First-principles data

According to r2SCAN, Al2O3 (Pbcn) has a density of 4.07 g/cc, an energy above the lowest-energy combination of other phases of 101 meV per atom and an atomization energy per atom of 6.35 eV/atom. In the lab, Al2O3 (phase not stated) shows a density of 3.98 g/cm³ (single crystal, whisker) and a cohesive energy of 3060 kJ/mol, or 6.343 eV per atom (enthalpy of atomization).

At the at 0 K, r²SCAN level, KAcZr2O6 (Cm) shows a largest component of the clamped Pockels tensor of 8.81 pm/V, a maximum clamped electro-optic figure of merit n³r of 81.5 pm/V and a highest ratio of constant-strain n³r to relative permittivity along the field of 2.48 pm/V.